According to r²SCAN, the (11-26) surface of Hf3O (R-3c) has a surface energy of 2.24 J/m².
At the r²SCAN level, the (211) surface of YPd2Cu2Ag (Imm2, orthorhombic) shows a surface energy of 1.54 J/m².
According to r²SCAN, the (110) surface of La3Ga (Pm-3m, cubic) has a surface energy of 0.78 J/m².
According to r²SCAN, the (10-17) surface of La2OSeF2 (R-3m, rhombohedral) has a surface energy of 0.63 J/m².
At the r²SCAN level, the (110) surface of SrAl2O4 (Cmcm) (remark: perhaps lowered by a distortion) shows a surface energy of 0.57 J/m².
According to r2SCAN+rVV10, the (0001) surface of Li2Mg3Si2 (R3m, rhombohedral) has a surface energy of 0.67 J/m².
At the r2SCAN+rVV10 level, the (110) surface of cubic perovskite BaMoO3 shows a surface energy of 1.65 J/m².
At the r²SCAN level, the (111) surface of Li4Ge5O12 (P-1, triclinic) shows a surface energy of 0.93 J/m².
According to r²SCAN, the (10-10) surface of CaBeO2 (P3121, trigonal) has a surface energy of 1.45 J/m².
At the r²SCAN level, the (102) surface of CaCuZnGe2 (I-4m2, tetragonal) shows a surface energy of 0.95 J/m².
At the r²SCAN level, the (001) surface of MnCoGa (I4mm, tetragonal) shows a surface energy of 1.53 J/m².
At the r²SCAN level, the (001) surface of Zr2ON2 (C2/m) shows a surface energy of 1.48 J/m².
According to r²SCAN, the (113) surface of Zr2IrGa8 (P4/mmm, tetragonal) has a surface energy of 0.86 J/m².
According to GGA-PBEsol, the (11-20) surface of Ni2Ga2Ge (P-3m1) (no spin) has a surface energy of 1.11 J/m².
According to r2SCAN+rVV10, the (001) surface of Bi7Ge8TaTe20 (Cm, monoclinic) has a surface energy of 0.16 J/m².
At the r²SCAN level, the (21-30) surface of Zr6MnBi2 (P-62m, hexagonal) shows a surface energy of 1.32 J/m².
According to r2SCAN+U, the (11-26) surface of α-FeF3 has a surface energy of 0.77 J/m².
According to r²SCAN, the (4-3-11) surface of PKU-5 (Al4B6O15) has a surface energy of 1.31 J/m².
At the r²SCAN level, the (21-30) surface of klockmannite CuSe shows a surface energy of 0.35 J/m².
At the r2SCAN+rVV10 level, the (10-14) surface of Zr3N2 (R-3c, rhombohedral) shows a surface energy of 2.51 J/m².
At the r²SCAN level, the (120) surface of UFeZn2 (P21/m, monoclinic) shows a surface energy of 1.34 J/m².
At the r²SCAN level, the (11-20) surface of LaMo6S8 (R-3, rhombohedral) shows a surface energy of 0.61 J/m².
According to r²SCAN, the (111) surface of Zn3As2O6 (Pbam) has a surface energy of 0.66 J/m².
According to r2SCAN+rVV10, the (001) surface of LiNdBi (Pnma, orthorhombic) has a surface energy of 0.88 J/m².